DFT results

PbBr4 (lead(IV) bromide) in #15, 8 GPa / DFT-r2SCAN (remark: doubtful) / electron effective mass m* 0.32 m₀